When rhombohedral Ta2W3Ni (R-3m, no. 166) is calculated with DFT (LDA), the density of states within about 0.2 eV of the Fermi energy is 1.245 states/eV per atom.
We ran HISS+SOC on triclinic PdSe2Br2Cl4 (P-1, no. 2) and found that its calculated Eg^dir is 3.408 eV.